DFT results

Ti3C2N in Immm / GFN1-xTB (tight binding) / softest optical mode frequency at q = 0 (negative if unstable): 210.7 cm⁻¹
Pb8S5Se3 in Cm, Cm order with 42% unlike pairs / PET-OMat-S (machine-learned potential) / softest optical mode frequency at q = 0 (negative if unstable): 21.63 cm⁻¹
CuGaPd2 in P4/mmm, (001) biaxial strain, ε = +0.8% / r²SCAN / softest optical mode frequency at q = 0 (negative if unstable): 105.2 cm⁻¹
CoGeTi in P63mc / MACE-MPA-0 (machine-learned potential) / softest optical mode frequency at q = 0 (negative if unstable): 128.3 cm⁻¹
Y3NiIn5 in P-62m / HSE06 / softest optical mode frequency at q = 0 (negative if unstable): 79.05 cm⁻¹
Al4NPSb2 in R3m / PET-MAD-S 1.6 (machine-learned potential) / softest optical mode frequency at q = 0 (negative if unstable): 24.18 cm⁻¹
AlMn5Ni6 in Immm / MACE-MPA-0 (machine-learned potential) / softest optical mode frequency at q = 0 (negative if unstable): 73.57 cm⁻¹
ordered Ba1.5Ca0.5SnO4 in P-3m1 / rigid-ion Morse (force field) / softest optical mode frequency at q = 0 (negative if unstable): -77.27 cm⁻¹
Ag3Ni4W in I4/mmm / PBEsol / softest optical mode frequency at q = 0 (negative if unstable): 96.68 cm⁻¹
AlGa3NP3 in Amm2 / SevenNet-0 (machine-learned potential) / softest optical mode frequency at q = 0 (negative if unstable): 76.44 cm⁻¹
Ag3Ir2 in R-3m / SevenNet-l3i5 (machine-learned potential) / softest optical mode frequency at q = 0 (negative if unstable): 25.84 cm⁻¹
Cr8N in P42/mnm / PBEsol / softest optical mode frequency at q = 0 (negative if unstable): 125.3 cm⁻¹